DFT results

formula  case  theory  remark  result
amorphous indium gallium zinc oxide with an atomic ratio of In:Ga:Zn = 4:2:3  In atom (bonded to 5 O; to 6 O without the defect; 2.49 Å from the defect) at an O vacancy (charge 0; the missing O was bonded to 2 In, 1 Ga and 1 Zn; nearest metals In at 1.7 Å, Zn at 1.9 Å, In at 2.5 Å, Ga at 2.6 Å and Zn at 3.5 Å)  LAK on r2SCAN geometries  such values missed their lab check, which had only other elements; a learned potential made the glass; it may ionize in a larger cell  quadrupole coupling C_Q of ¹¹⁵In -207 MHz
non-crystalline InGaZnO<sub>4</sub> formed by cooling at 270 kelvin per picosecond  In atom (bonded to 6 O at 2.11 to 2.35 Å), undefected host, quenched structure no. 7  DFT-r2SCAN  such values missed their lab check, which had only other elements; a learned potential made the glass  quadrupole coupling C_Q of ¹¹⁵In -181 MHz; field-gradient asymmetry η 0.09
amorphous indium gallium zinc oxide with an atomic ratio of In:Ga:Zn = 4:1:1  In atom (bonded to 5 O; to 6 O without the defect; 2.83 Å from the defect) at an O vacancy (charge 0; the missing O was bonded to 3 In and 1 Ga; nearest metals Ga at 1.5 Å, In at 1.8 Å, In at 2.3 Å, In at 2.8 Å and In at 3.8 Å)  HSE06 on r2SCAN geometries  such values missed their lab check, which had only other elements; a learned potential made the glass  quadrupole coupling C_Q of ¹¹⁵In 161 MHz
amorphous In-Ga-Zn oxide (In:Ga:Zn = 3:1:1)  In atom (bonded to 6 O; 3.38 Å from the defect) at interstitial H (charge -1; as H on metal; nearest metals Ga at 1.7 Å, In at 1.8 Å, Zn at 2.7 Å, In at 3.2 Å and In at 3.3 Å)  DFT-r2SCAN  such values missed their lab check, which had only other elements; a learned potential made the glass; usually not the lowest form at this charge  quadrupole coupling C_Q of ¹¹⁵In 171 MHz; field-gradient asymmetry η 0.39
In-Ga-O in the amorphous phase (In:Ga at. ratio 1:2)  In atom (bonded to 5 O; to 6 O without the defect; 3.98 Å from the defect) at an O vacancy holding one H (charge -1; as H on metal; the missing O was bonded to 1 In and 3 Ga; nearest metals In at 2.0 Å, Ga at 2.1 Å, Ga at 2.2 Å, Ga at 2.4 Å and Ga at 3.2 Å)  LAK on r2SCAN geometries  such values missed their lab check, which had only other elements; a learned potential made the glass; metals trap two of the electrons, and in HSE06 such forms are almost never as stable as charge +1  quadrupole coupling C_Q of ¹¹⁵In -258 MHz
amorphous In-Ga-Zn oxide (In:Ga:Zn = 3:1:2)  In atom (bonded to 6 O at 2.12 to 2.26 Å), defect-free, quenched sample 2  DFT-r2SCAN  such values missed their lab check, which had only other elements; a learned potential made the glass  quadrupole coupling C_Q of ¹¹⁵In 115 MHz; field-gradient asymmetry η 0.78
In-Zn-O in the amorphous phase (In:Zn at. ratio 5:1)  In atom (bonded to 6 O; 2.81 Å from the defect) at interstitial H (charge -1; as a hydroxyl; nearest metals In at 2.7 Å, In at 2.8 Å, In at 2.8 Å, In at 2.8 Å and In at 2.9 Å)  LAK on r2SCAN geometries  such values missed their lab check, which had only other elements; a learned potential made the glass; metals trap two of the electrons, and in HSE06 such forms are almost never as stable as charge +1; includes a lasting rearrangement of the glass  quadrupole coupling C_Q of ¹¹⁵In 135 MHz
amorphous form of In<sub>2</sub>O<sub>3</sub>  In atom (bonded to 6 O at 2.03 to 2.32 Å), undefected host, quenched structure no. 2  LAK on r2SCAN geometries  such values missed their lab check, which had only other elements; a learned potential made the glass  quadrupole coupling C_Q of ¹¹⁵In -258 MHz
amorphous indium gallium zinc oxide with an atomic ratio of In:Ga:Zn = 1:4:1  In atom (bonded to 5 O; 3.11 Å from the defect) at an O vacancy holding two H (charge +2; as one H on metal and a hydroxyl; the missing O was bonded to 3 Ga; nearest metals Ga at 1.8 Å, Ga at 2.4 Å, Ga at 2.8 Å, Ga at 2.9 Å and Ga at 3.1 Å)  HSE06 on r2SCAN geometries  such values missed their lab check, which had only other elements; a learned potential made the glass  quadrupole coupling C_Q of ¹¹⁵In 397 MHz
amorphous In-Ga-Zn oxide (In:Ga:Zn = 5:1:3)  In atom (bonded to 5 O; to 4 O without the defect; 3.47 Å from the defect) at an O vacancy (charge +2; the missing O was bonded to 1 Ga and 2 Zn; nearest metals Zn at 2.4 Å, Ga at 2.5 Å, Zn at 2.7 Å, Zn at 3.0 Å and Zn at 3.4 Å)  LAK on r2SCAN geometries  such values missed their lab check, which had only other elements; a learned potential made the glass; includes a lasting rearrangement of the glass; the sign means little, as η is near 1  quadrupole coupling C_Q of ¹¹⁵In -254 MHz
In-Zn-O in the amorphous phase (In:Zn at. ratio 1:2)  In atom (bonded to 6 O; 2.47 Å from the defect) at interstitial H (charge -1; as H on metal; nearest metals Zn at 1.6 Å, In at 2.3 Å, In at 2.5 Å, Zn at 2.8 Å and In at 3.1 Å)  LAK on r2SCAN geometries  such values missed their lab check, which had only other elements; a learned potential made the glass; the structure isn't a minimum in HSE06; usually not the lowest form at this charge; includes a lasting rearrangement of the glass  quadrupole coupling C_Q of ¹¹⁵In 158 MHz
amorphous indium gallium zinc oxide with an atomic ratio of In:Ga:Zn = 5:1:6  In atom (bonded to 5 O; 3.59 Å from the defect) at an O vacancy holding two H (charge +2; as one H on metal and a hydroxyl; the missing O was bonded to 1 In and 3 Zn; nearest metals Zn at 1.8 Å, In at 2.0 Å, Zn at 2.4 Å, Zn at 2.4 Å and In at 3.6 Å)  LAK on r2SCAN geometries  such values missed their lab check, which had only other elements; a learned potential made the glass; includes a lasting rearrangement of the glass  quadrupole coupling C_Q of ¹¹⁵In -59 MHz